DFT results

DFT (PBEsol) run on hexagonal NbNi3 (P63/mmc, No. 194) finished: D(E) averaged from about 0.2 eV below to about 0.2 eV above E_F = 0.563 states/eV per atom
DFT (PBEsol) run on Li4IrO4 (I4/m), (101) surface, 9.8 Å film (remark: not the ground state; doubtful: two programs disagree under PBEsol) finished: maximum local spin moment = 1.377 Bohr magnetons
DFT (PBEsol) run on Y6MoO12 (R-3), P substituting for O (next to 4 Y), 1 in 36 finished: total magnetization of the cell = 1 Bohr magnetons, maximum local spin moment = 0.323 Bohr magnetons
DFT (PBEsol) run on MgIn8, slab cut parallel to the (001) plane, about 10 Å thick, with Cd for the outermost In finished: mean nearest-neighbor separation = 3.112 Å, vertical height h between the lowest and highest atoms = 7.325 Å, separation between a replacement atom and the closest atom in the rest of the thin film = 3.136 Å
vdW-DF-cx run on Ba3LaTe4 (Cmmm) finished: D(E) averaged from about 0.4 eV below to about 0.4 eV above E_F = 0.442 states/eV per atom
hybrid DFT (HSE06) run on Mn3Ni2 (P4/mmm), (101) surface, 10.8 Å film finished: D(E) averaged from about 0.2 eV below to about 0.2 eV above E_F = 0.197 states/eV per atom, spin polarization near the Fermi level = 18.74 %, maximum local spin moment = 4.389 Bohr magnetons
HSE06+D3 run on ZrS2 (R-3m), sheet, 2 layers finished: mean nearest-neighbor separation = 2.557 Å, vertical height h between the lowest and highest atoms = 9.002 Å, mean layer spacing = 6.127 Å
PET-OMat-S (machine-learned potential) run on orthorhombic NbPtB (Cmcm, No. 63), B-site P (P_B), 1 in 10 finished: ΔE_sub = 0.63 eV
hybrid DFT (HSE06) run on (11-20)-oriented trigonal KGeO6I surface (P312, No. 149), 5.0 Å film finished: ionization potential = 7.15 eV
hybrid DFT (HSE06) run on Zr2MoCu (Fm-3m), neutral H interstitial, 32-atom cell finished: D(E) averaged from about 0.4 eV below to about 0.4 eV above E_F = 0.573 states/eV per atom
DFT (PBEsol) run on orthorhombic Cu3AsS4 (Pmn21, No. 31), Cu-site Te (Te_Cu) (site 2 of 2), 1 in 12 finished: ΔE_sub = 2.35 eV
DFT (PBEsol) run on orthorhombic SrScAgSSe2 (Cmcm, No. 63) finished: atomic volume = 22.1 Å3/atom
PBEsol+U+SOC run on (100)-oriented tetragonal NdNi2P2 surface (I4/mmm, No. 139), 3.9 Å film finished: D(E) averaged from about 0.2 eV below to about 0.2 eV above E_F = 0.617 states/eV per atom, maximum local spin moment = 2.932 Bohr magnetons, magnitude of the largest atomic orbital magnetic moment = 1.398 Bohr magnetons
TASK run on rhombohedral Sc2SnN (R-3m, No. 166) finished: D(E) averaged from about 0.2 eV below to about 0.2 eV above E_F = 0.262 states/eV per atom, average electron speed at the Fermi level = 5.967 10⁵ m/s
rev-vdW-DF2 run on TiSnSSe3 (Pm) finished: atomic volume = 23.7 Å3/atom
PET-OMat-S (machine-learned potential) run on orthorhombic Ti3VC3 (Cmcm, No. 63), neutral missing C atom (Va_C) (site 1 of 2), 28-atom cell, from the pure elements finished: formation energy = 2.20 eV
AM05 run on hexagonal HfTa2Nb3N6 (P-6m2, No. 187) finished: D(E) averaged from about 0.4 eV below to about 0.4 eV above E_F = 0.231 states/eV per atom
DFT (r2SCAN) run on trigonal Cr2NbMoN4 (P3m1, No. 156) finished: atomic volume = 9.2 Å3/atom
r2SCAN+rVV10 run on (10-10)-oriented rhombohedral CoPtF6 surface (R-3, No. 148), 4.3 Å film finished: magnetic moment = 0.54 μB/atom
hybrid DFT (HSE06) run on Pd3Te (I-4) (remark: doubtful: it includes the strain energy of another functional's geometry) finished: ΔE_f = -0.45 eV per atom
HISS run on BaMnP2Se8 (P-3) finished: magnetic moment = 0.25 μB/atom
B1WC run on monoclinic Sb2OSSe (C2/m, No. 12), neutral missing S atom (v_S), 30-atom cell finished: calculated maximum gap around the Fermi energy = 1.396 eV, calculated E_LUMO − E_HOMO = 1.396 eV
DFT (LDA) run on TaSn2S2Se4 (P3m1), neutral Ta vacancy, 36-atom cell finished: D(E) averaged from about 0.4 eV below to about 0.4 eV above E_F = 0.266 states/eV per atom
PBE0 run on HfWO5 (Pm) finished: calculated E_g = 3.49 eV